Calculated properties

Sc$_6$SiSe$_3$S$_2$ (C2/m, monoclinic), (010) facet, 16.8 Å thick
functional: HSEsol
remark: doubtful: it includes the strain energy of another functional's geometry
E$_{surf}$: 1.09 J/m²

IrCo$_2$Al (P4/mmm, tetragonal), (110) facet, 3.7 Å thick
functional: HSE06
theoretical VBM–CBM gap: 0.00 eV